Calculated properties

We ran r2SCAN on Be-doped InAlP2 (P-4m2, 6.25% of Al sites substituted, 6.8×10²⁰ cm⁻³) (ordered alloy, neutral dopants in a periodic supercell, undoped r2SCAN lattice parameters, without SOC) (remark: the same calculation in HSE06 missed its lab check) and found that its optical effective mass of the holes is 0.675 m_e and its unscreened plasma energy is 1.18 eV.
When InAlP2 (P-4m2) with Be on 12.5% of the Al sites (1.4×10²¹ cm⁻³) (ordered alloy, periodic array of neutral dopants, at the undoped r2SCAN lattice, no spin-orbit coupling) is calculated with r2SCAN (remark: the same calculation in HSE06 missed its lab check), the optical effective mass of the holes is 0.690 m_e and the unscreened plasma energy is 1.65 eV.
When Be-doped 3C-SiC (F-43m) with 3.12% of the Si sites substituted (1.5×10²¹ cm⁻³) (neutral dopant in a 3m configuration, repeated periodically, cell clamped at the dopant-free r2SCAN lattice, SO coupling ignored) is calculated with LAK on r2SCAN geometries (remark: the same calculation in HSE06 missed its lab check; another form is close in energy, and other methods may prefer it; the band is ill-defined at some k-points), the optical effective mass of the holes is 0.746 m_e and the unscreened plasma energy is 1.67 eV.
We ran TASK on r2SCAN+rVV10 geometries on antimony-doped 2H-WSe2 (P63/mmc) at a doping level of 3.2×10²⁰ atoms/cm³ (1% Se-site substitution) (non-SOC calculation, bulk layered phase, ordered array of charge-neutral dopants, undoped lattice constants from r2SCAN+rVV10) (remark: the same calculation in HSE06 missed its lab check; the sampled k-points may miss some valleys) and found that its optical effective mass of the holes is 0.864 m_e and its unscreened plasma energy is 0.717 eV.
We ran TASK on r2SCAN+rVV10 geometries on phosphorus-doped 2H-MoSe2 (P63/mmc) at a doping level of 3.2×10²⁰ atoms/cm³ (1% Se-site substitution) (non-SOC calculation, bulk layered phase, ordered array of charge-neutral dopants, undoped lattice constants from r2SCAN+rVV10) (remark: the same calculation in HSE06 missed its lab check; the mass is rough, as the band is strongly mixed) and found that its optical effective mass of the holes is 1.02 m_e and its unscreened plasma energy is 0.662 eV.
We ran LAK on r2SCAN geometries on AlSb (F-43m) at a substitutional Mg doping level of 5.4×10²⁰ cm⁻³ (Al-site dopant fraction x = 3.12%) (ordered neutral dopants, r2SCAN+rVV10 lattice parameters of the pristine host, spin-orbit coupling neglected) (remark: the same calculation in HSE06 missed its lab check) and found that its optical effective mass of the holes is 0.438 m_e and its unscreened plasma energy is 1.30 eV.
When AlSb (F-43m) at a substitutional Si doping level of 2.7×10²⁰ cm⁻³ (Sb-site dopant fraction x = 1.56%) (ordered neutral dopants, r2SCAN+rVV10 lattice parameters of the pristine host, spin-orbit coupling neglected) is calculated with LAK on r2SCAN geometries (remark: the same calculation in HSE06 missed its lab check), the optical effective mass of the holes is 0.411 m_e and the unscreened plasma energy is 0.948 eV.
We ran TASK on r2SCAN geometries on Mg-doped InAlP2 (P-4m2, 6.25% of In sites substituted, 6.8×10²⁰ cm⁻³) (ordered alloy, neutral dopants in a periodic supercell, undoped r2SCAN lattice parameters, without SOC) (remark: the same calculation in HSE06 missed its lab check) and found that its optical effective mass of the holes is 0.682 m_e and its unscreened plasma energy is 1.17 eV.
We ran TASK on r2SCAN geometries on GaAlAs2 (P-4m2) with Be on 12.5% of the Al sites (1.4×10²¹ cm⁻³) (ordered alloy, periodic array of neutral dopants, at the undoped r2SCAN lattice, no spin-orbit coupling) (remark: the same calculation in HSE06 missed its lab check) and found that its optical effective mass of the holes is 0.497 m_e and its unscreened plasma energy is 1.95 eV.
We ran TASK on r2SCAN geometries on CdTe (F-43m) with Cu on 6.25% of the Cd sites (9.0×10²⁰ cm⁻³) (periodic array of neutral dopants, at the undoped r2SCAN+rVV10 lattice, no spin-orbit coupling) (remark: the same calculation in HSE06 missed its lab check; the mass is rough, as the band is strongly mixed) and found that its optical effective mass of the holes is 0.711 m_e and its unscreened plasma energy is 1.32 eV.